Calculated properties

tetragonal Sr$_{3}$Al$_{2}$S$_{6}$ (I4/mmm); DFT-r2SCAN; V/N: 23 Å3/atom
triclinic AgMnInS$_{3}$ (P1); SevenNet-l3i5 (machine-learned potential); V/N: 24 Å3/atom
cubic ordered Mg$_{0.25}$Cd$_{0.75}$Te (P$\bar{4}$3m); DFT-r2SCAN; density: 5.190 g/cm3; mean NN distance: 2.814 Å; length of lattice vector a: 6.534 Å; average distance from the Te site to its 4 nearest neighbors: 2.829 Å
tetragonal TaAsO$_{5}$ (P4/nmm); DFT-HSE06; formation energy: -2.1 eV per atom
tetragonal LaRh$_{2}$Zn$_{4}$ (I4/mmm); DFT-PBEsol; V/N: 16 Å3/atom
orthorhombic nickel germanide, +3% uniaxial strain along [010]; r2SCAN+rVV10; electronic density of states near the Fermi level (within about 0.2 eV): 0.293 states/eV per atom; tension-positive uniaxial stress: 3.747 GPa
trigonal ordered AlP$_{0.75}$As$_{0.25}$ (P3m1); DFT-PBEsol; formation energy: -0.5 eV per atom
tetragonal AlRuAs (P4/nmm); MACE-MPA-0 (machine-learned potential) (remark: without LO-TO splitting); highest Γ-point phonon frequency: 309 cm-1